DFT results

Formula; Symmetry; Case; Theory; Remark; Result
cubic Y2O3; Ia-3; zirconium–zirconium defect pair (Zr_Y–Zr_Y), charge 0, on the Y site with 6 O at 2.25 to 2.33 Å, atom: Zr with 6 O at 2.10 to 2.72 Å, part of the defect; r2SCAN; -; ground-state q_Bader(Zr) 2.02 e
clean Ni(111); -; ordered monolayer of the thiol C18H38S (R-SH → RS* + ½ H2, R = octadecyl), 3.85 molecules per nm², 1 per cell; optB88-vdW on rev-vdW-DF2 geometries; not checked against measurements; monolayer formation energy per molecule from the uncoated substrate and the vapor (negative values favorable) -3.62 eV
Si(100)-(2×1):H,OH with one of each on every dimer and all OH along the same edge of the row; -; "C atom (in a molecule with no bond to the surface; bonded to 3 H and C) of intact adsorbed HexSH, coverage 0.85 per nm²"; PBEsol ΔSCF on r²SCAN+rVV10 geometries; "its lab check passed, but had no case like this; the surface is metastable, as it has a lower form"; C 1s core ionization energy (relative to the vacuum level of the surface with no adsorbate, calibrated using one experimental peak) 289.20 eV
wurtzite AlN; P63mc; C on N's site next to Zr on Al's site, charge -1, spin 1/2, about Cs symmetry, nucleus: N with 4 Al at 1.89 to 1.91 Å, 3.52 Å from the atom with the most spin; r²SCAN on HSE06 geometries; "rough, as it's sensitive to the k-mesh; in a test radical the isotropic part was over 25% off the all-electron value"; "¹⁴N isotropic hyperfine coupling constant 6.59 MHz; ¹⁴N anisotropic hyperfine constant b (A∥ = a + 2b) 0.35 MHz"
gas-phase reaction Rh(Me-amd)(CO)2 + N2H4 → Rh(NH2NH)(CO)2 + HMe-amd; -; HMe-amd: N,N'-dimethylacetamidine, Me-amd: N,N'-dimethylacetamidinate; r²SCAN-D4//ωB97X-D3(BJ); the same calculation in ωB97M-V missed its lab check on transition metals' reaction enthalpies; ΔH of reaction at 298 K 31.3 kJ mol⁻¹
gas-phase dissociation V(NtBu)Br3⁺ → V(NtBu)Br2 + Br⁺; -; -; ωB97M-V//ωB97X-D3(BJ); "not checked against measurements; far from the other functionals; the double hybrid and the other functionals disagree"; E_diss at 0 K 4.75 eV
α-cristobalite SiO2(101) with 4.9 single silanols per nm²; -; band of the O-H stretch of OH bonded to Si (one mode per cell) at the reacting site before the step Sn-O-H* + HfCl4 → Sn-O-HfCl3* + HCl (earlier: SnCl4 binds at O-H and loses Cl as HCl, then H2O replaces the grafted group's Cl with OH, releasing HCl (three times)), 1.6 nm² cell; PBEsol; not checked against measurements; IR band intensity per simulation cell (electric field along the surface normal) 7.6 km/mol
β-Si3N4; -; carbon–aluminum defect pair (C_Si–Al_Si), net spin 1 μB at charge 0 and 0 μB at charge -1, in a metastable form at charge -1; r2SCAN; -; "offset ΔQ of the potential energy curve minima for charge states 0 and -1 1.25 amu^½ Å; maximum displacement of any atom between the q = 0 and q = -1 geometries 0.15 Å"
alpha-Al2O3; -; silver interstitial (Ag_i), charge +2, spin 1/2, about Ci symmetry, nucleus: O with 4 Al at 1.85 to 1.98 Å, 4.63 Å from the atom with the most spin, mean of 2 alike; r²SCAN on HSE06 geometries; -; "oxygen-17 quadrupole coupling constant (QCC) 2.27 MHz; net unpaired spin inside the atomic Voronoi polyhedron 0.008 electrons"
ZrO2 in the tetragonal P42/nmc structure with Sc replacing 12.5% of the cations, charge-balanced by vacancies on 3.12% of the O sites; -; clamped to the polar phase's (001) plane at +2% biaxial strain, in its own lowest orientation, one quasi-random Zr28Sc4O62 cell; r²SCAN+rVV10; the tetragonal cell is distorted, and is tetragonal only on average; "cell volume normalized per cation site 34.95 Å³; average in-plane normal stress, (σ1 + σ2)/2, tension positive 1.5 GPa"
α-PbO2-type TiO2 with 2 In for Ti and 1 W for Ti in 16 formula units; -; lowest arrangement found, stress-free; LDA; "the same calculation in r2SCAN+rVV10 missed its lab check; the rutile cell can't hold a distortion that may lower it; these methods wrongly put other TiO2 phases below rutile; the α-PbO2-type cell's phonons weren't tested"; energy with the rutile phase taken as zero -46.0 meV per formula unit
Ir(100) with adsorbed SiHOC(CH3)(CHC(CH3)(O)); -; -; optB88-vdW//rev-vdW-DF2; the same calculation in rev-vdW-DF2 missed its lab check; E_f (vs. CH4(g), H2O(g), SiH4(g), H2(g)) 1.16 eV
interfacial Al at coincident Ru(0001)/3C-SiC(111) (Si-terminated); -; one solute atom per 0.76 nm², matched at 4:3 surface cells, rotated by 30°, SiC strained by 1.4% and 1.4%; PBEsol; "the same calculation in r2SCAN missed its lab check; an idealized interface, with no sites tried inside the SiC; a lower, rearranged form on a fracture surface isn't counted"; Rice-Wang change in work of separation per solute atom, solute on the Ru fracture surface (negative if embrittling) -0.57 eV
Al3Ni2; P-3m1; cleavage along the (10-10) plane, D513 structure, cut between atomic planes 1.16 Å apart, with Al outermost on one side and Ni and Al on the other, reconstructed in a cell of 6.30 × 6.30 Å at 101°; PBEsol on rescaled r²SCAN geometries; not checked against measurements; relaxed work of separation W_sep for the lowest-energy structure found with r2SCAN (both surfaces combined) 3.85 J/m^2
Si2CN4; Aea2; Ag on C's site; HSE06; a further charge may be stable; "highest stable charge q 1 e; lowest stable charge state -3 e"
Ge-H bond cleavage of cluster Ge(GeH3)3-H (Ge model) by H2O(aq) helped by NH3; -; 3 further explicit waters, etchant at 1 mol/L, direct path with no adduct; r²SCAN-D4/SMD//B3LYP-D4; "this method missed its lab check; the change with temperature is unreliable; ωB97M-V's barriers for Ge and SiGe are far above those from measured etch rates"; log10 of the reaction rate per bond in 1/s from the Eyring equation at 80 °C with 1 M etchant -7.4